{"compound": "PrNi4Cd", "space_group": "F-43m", "system": "In(Cd) defect, sublattice concentration 1/4", "method": "DFT-PBEsol", "lattice constant a [Å]": 6.963, "mean distance from the doped site to its 16 nearest neighbours [Å]": 2.919, "change in volume per atom [%]": 0.344}